First-principles data

- Ru(0001) (clean), band of the symmetric Ru-C stretch of CH bonded to two C and Ru (2 modes per cell) at the reacting site after the step RuCp2 → Ru(C5H5)* + C5H5*, cell covering 1.0 square nanometres: DFT-PBEsol (remark: such values missed their lab check in r2SCAN+rVV10; the product may have lower forms) harmonic vibrational frequency (intensity-weighted average) 322 cm-1
- Ag (Fm-3m), Al_Ag at the unstable stacking fault along the 1/6[11-2] slip path on (111): PBEsol on r²SCAN geometries (remark: not checked against measurements) segregation energy on the site near the fault that is lowest in r2SCAN but not in this method, negative if bound 0.003 eV
- YSi (Cmcm), antisite disorder, long-range order parameter 0.75, where 1 is ordered and 0 random: DFT-PBEsol (remark: the lattice partly rebuilt itself on relaxing; a cell changed shape, which a film might not allow) typical Si–Si NN distance 2.44 Å, typical distance d(Si–Y) to the closest Y atom 2.87 Å, typical Y–Y NN distance 3.39 Å
- N2 O1 Si2 (Cmc2_1), Ag_i, most stable configuration on the diffusion path: DFT-PBEsol (remark: not checked against measurements) defect relaxation volume for q = 0 9.5 Å³
- the aqueous cleavage of the Zr-O bond of Zr(OH)3-OZr(OH)3 (a cluster model of ZrO2) by F⁻, 3 further explicit waters, etchant at 1 mol/L, a path on which the metal first binds the new group: PBE0-D3(BJ)/SMD//B3LYP-D4 (remark: this method missed its lab check; includes the metal's uptake of water; the metal may hold too few waters; forms with a further bridge, which can be much lower, were left out) ΔG‡(TS1) vs. separated reactants (Zr–F formation, 25 °C) -1.4 kJ mol⁻¹, free energy at 25 °C of the intermediate with the bond unbroken and a new non-aqua ligand on the metal centre, relative to the isolated reactants -72.8 kJ mol⁻¹, Gibbs energy of the Zr–O cleavage transition state (TS2) at 25 °C measured from the reactants at infinite separation -27.7 kJ mol⁻¹
- cadmium-doped AlAs (F-43m) with a dopant concentration of 6.8×10²⁰ atoms/cm³ (3.12% of the aluminum replaced), non-SOC calculation, ordered array of neutral impurities, host at its undoped r2SCAN lattice constants: HSE06 on r²SCAN geometries (remark: this method missed its lab check; the mass is rough, as the band is strongly mixed) optical m* for p-type carriers 0.544 m_0, unscreened free-carrier plasma energy 1.32 eV
- a-Ta2O5 surface with OH coverage of 4.7 nm⁻², etch step *Ta + *OH + HF(g) + NH3(g) → *Ta-F + H2O(g) + NH3(g) (HF turning OH into H2O, with NH3 as the proton's relay), at a site with one Ta that starts bonded to O at 1.88, O at 1.89, O at 1.90, O at 1.91 and O at 2.05 Å, 1.27 nm² cell: rev-vdW-DF2//r²SCAN+rVV10 (remark: not checked against measurements; a better way to the gas may need less; a higher saddle may lie on the way; one patch of a glass that a learned potential made; the saddle covers only a later part of the step; the surface is metastable, as it has a lower form) overall reaction barrier, taken as the greatest climb from any state to a later one on the energy profile including desorption 1.48 eV
- amorphous In-Ga-Zn oxide (In:Ga:Zn = 3:1:1), O atom (neighbours In at 2.11 Å (which has 6 O), In at 2.11 Å (5 O), In at 2.17 Å (6 O), In at 2.58 Å (4 O); 3.72 Å from the defect) at an O vacancy holding one H (charge -1; as H on metal; the missing O was bonded to 2 In and 2 Zn; nearest metals Zn at 1.9 Å, In at 2.2 Å, In at 2.3 Å, Zn at 2.3 Å and Zn at 3.0 Å): LAK on r²SCAN geometries (remark: such values missed their lab check; a learned potential made the glass; it may ionize in a larger cell; metals trap two of the electrons, and in HSE06 such forms are almost never as stable as charge +1) ¹⁷O quadrupole coupling constant (C_Q) -1.36 MHz, electric field gradient asymmetry parameter 0.44
- elementary step Mo(NH2)(PF3)2* → Mo(NH)(PF3)2* + H* on β-Mo2N(001) (Mo/N termination): optB88-vdW//rev-vdW-DF2 (remark: this method puts whole depositions too far uphill) Δ_rE for separately adsorbed species 0.10 eV
- aqueous conversion of [TeOCl(OH)2(H2O)]⁻ (distorted square pyramidal, singlet) to [TeOCl(OH)2]⁻ (seesaw, singlet), water gained or lost referenced to the liquid: PBE0-D3(BJ)/SMD//B3LYP-D4 with no outer waters (remark: not checked against measurements) ΔG° at 25 °C -16.0 kJ mol⁻¹
- cleavage of H from cyclo[CH2CH2CHCHCH2CHCHCH]*, yielding cyclo[CH2CHCHCH2CHCHCHCH]* and H*, on the (101) facet of Al/Cu-terminated θ-CuAl2: harmonic transition-state theory on rev-vdW-DF2 (remark: this method missed its lab check on barriers; the surface itself rearranges) common logarithm of the rate constant of the back reaction in s⁻¹ per site, at 300 °C and unit coverages 7.0
- Si3Ge:Zn (P-4m2, [Zn] = 7.5×10²⁰ cm⁻³, 2.08% of Si sites), chemically ordered alloy, supercell of neutral dopants, mm2 dopant site with 2 Si and 2 Ge nearest neighbors, lattice constants from undoped r2SCAN, SOC not included: HSE06 on r²SCAN geometries (remark: not checked against measurements) theoretical band gap of the pristine host 0.907 eV
- bare Rh(111), O atom (bonded to C; one of 3 alike) of intact adsorbed Co(CO)3(NO), coverage 1.01 per nm²: PBEsol ΔSCF on r²SCAN+rVV10 geometries (remark: not checked against measurements; at best metastable, as a reacted form is lower) ΔBE(O 1s) vs. O bonded to C in Co(CO)3(NO)(g) (adsorbate-free surface work function Φ added) -3.47 eV
- a-InZnO (In:Zn = 2:1), O atom (of a hydroxyl; neighbours In at 2.19 Å (which has 6 O), In at 2.23 Å (5 O), In at 2.23 Å (5 O); H at 0.986 Å; 0.99 Å from the defect) at interstitial H (charge +1; as a hydroxyl; nearest metals Zn at 2.3 Å, In at 2.6 Å, In at 2.7 Å, In at 2.7 Å and In at 2.8 Å): r²SCAN with a full core hole (remark: such values missed their lab check; a learned potential made the glass; the structure isn't a minimum in HSE06) O K-edge NEXAFS onset shift referenced to the same atom without the defect 1.72 eV, shift of the intensity-weighted mean energy of the O K-edge absorption vs. the same atom with the defect absent 1.00 eV
- Nb_Ga-substituted α-Ga2O3 (R-3c) at an Nb fraction of 1.56% on the Ga site, 6.5×10²⁰ cm⁻³, non-SOC calculation, ordered array of neutral impurities, host at its undoped r2SCAN lattice constants: DFT-r2SCAN (remark: not checked against measurements; dopant states pin the Fermi level, so the carrier count is an estimate) mean energy of the lowest Nb d resonance in the minority spin channel of the conduction band relative to the VBM 5.47 eV, onset of the lowest minority-spin Nb d-derived states in the conduction band above the VBM 5.40 eV, top of the lowest Nb d level in the minority-spin channel of the conduction band above the valence band maximum 5.60 eV, electron filling of the lowest spin-minority Nb d-derived level in the conduction band 0.0 %, share on Nb of the lowest minority-spin Nb d level in the conduction band 70 %
- α-quartz SiO2 (P3221), N on O's site next to interstitial F, net spin 1 μB at charge +1 and 0 μB at charge 0: HISS (remark: this method missed its lab check) (+1/0) donor level above the valence band 2.32 eV, (+1/0) donor level below the conduction band 6.66 eV
- amorphous Ga-Zn oxide (Ga:Zn = 1:2), Zn atom (bonded to 4 O; to 5 O without the defect; 2.26 Å from the defect) at an O vacancy holding two H (charge +2; as one H on metal and a hydroxyl; the missing O was bonded to 1 Ga and 3 Zn; nearest metals Ga at 1.7 Å, Zn at 2.3 Å, Zn at 2.8 Å, Zn at 3.0 Å and Zn at 3.4 Å): DFT-r2SCAN (remark: such values missed their lab check; a learned potential made the glass) ⁶⁷Zn C_Q -27.9 MHz, electric field gradient asymmetry parameter 0.58
- hydroxylated β-Ga2O3(010) (5.8 terminal OH/nm², 5.8 bridging OH/nm²), C atom (in C2H6GaO; bonded to 3 H and C) of the adsorbed product of the step O-GaEt2* + H2O → O-GaEt(OH)* + C2H6 (earlier: GaEt3 binds at O-H and loses Et as C2H6), surface concentration Γ = 0.73 nm⁻²: HSE06 ΔSCF on r²SCAN+rVV10 geometries (remark: its lab check passed, but had no case like this; the product may have lower forms) C 1s core-level binding energy (CLBE, from the surface's pre-adsorption vacuum level, aligned to one measured peak) 290.06 eV
- homogeneous gas reaction in which Pt(CH3)2(CO) oxidatively adds HBr to afford PtH(CH3)2Br(CO): transition-state theory with Eckart tunneling on PBE0-D3(BJ)//ωB97X-D3(BJ) (remark: the same calculation in ωB97M-V missed its lab check on rates; part of the path wasn't followed, so the barrier may be higher; overstated, as the saddle lies below the reactants; may be far slower at low pressure) log10 of the high-pressure-limit rate constant (cm³ molecule⁻¹ s⁻¹) at 100 °C -9.6, log10 of the high-pressure-limit rate constant (cm³ molecule⁻¹ s⁻¹) at 200 °C -9.8, log10 of the high-pressure-limit rate constant (cm³ molecule⁻¹ s⁻¹) at 300 °C -10.1, log10 of the high-pressure-limit rate constant (cm³ molecule⁻¹ s⁻¹) at 400 °C -10.5
- In-Ga-Zn oxide (amorphous, 5:1:6 metal atomic ratio), Zn atom (with a share of the trapped electrons; neighbours O at 1.92, 2.03 and 2.11 Å; nearest metal In at 2.56 Å; 1.76 Å from the defect) at an O vacancy with one H 3.7 Å away (charge -1; as H on metal; the missing O was bonded to 2 In and 2 Zn; the metals nearest to the vacant site are Zn at 1.8 Å, In at 2.0 Å, Zn at 2.3 Å, In at 2.7 Å and In at 3.4 Å): DFT-r2SCAN (remark: a learned potential made the glass; it may ionize in a larger cell; metals trap two of the electrons, and in HSE06 such forms are almost never as stable as charge +1) defect-induced increase in the s-electron population of the atom's sphere 0.08
- In-Ga-Zn oxide (amorphous, 2:3:1 metal atomic ratio), 36 Ga atoms, melt-quench model no. 3, without defects: r²SCAN with semicore states (remark: such values missed their lab check; a learned potential made the glass) mean abs(C_Q) of Ga-71 over all sites 16.4 MHz, mean absolute value of C_Q (eQV_zz/h) for ⁷¹Ga in the 22 GaO4 units 17.7 MHz, mean absolute value of C_Q (eQV_zz/h) for ⁷¹Ga in the 14 GaO5 units 14.3 MHz
- theta-Al2O3, F_O-Mg_Al, charge -1, spin 1/2, on the O site with 3 Al at a mean 1.83 Å and the Al site with 6 O at a mean 1.93 Å, about C1 symmetry, nucleus: O with 4 Al at 1.80 to 1.98 Å, 1.8 Å from the atom with the most spin: r²SCAN on HSE06 geometries (remark: this charge is never the stable one; in a test radical the isotropic part was over 25% off the all-electron value) isotropic hyperfine interaction with the oxygen-17 nucleus -78.5 MHz, uniaxial hyperfine constant b of the oxygen-17 nucleus (A∥ = a + 2b) -5.18 MHz
- gas-phase proton-transfer reaction BBr3 + CH3SH → BBr2SCH3 + HBr: r²SCAN-D4//ωB97X-D3(BJ) (remark: the same calculation in ωB97M-V missed its lab check on activation energies) ΔH‡ (298 K, singlet path, vs. separated reactants) 23.2 kJ mol⁻¹
- a-GaZnO (Ga:Zn = 1:5), O atom (bonded to 3 Zn; to 1 Ga and 3 Zn without the defect; 1.56 Å from the defect) at interstitial H (charge +1; as a hydroxyl; nearest metals Zn at 2.4 Å, Zn at 2.5 Å, Zn at 2.5 Å, Zn at 2.6 Å and Zn at 2.8 Å): DFT-r2SCAN (remark: such values missed their lab check; a learned potential made the glass; includes a lasting rearrangement of the glass) ¹⁷O quadrupole coupling constant (C_Q) 3.56 MHz, electric field gradient asymmetry parameter 0.33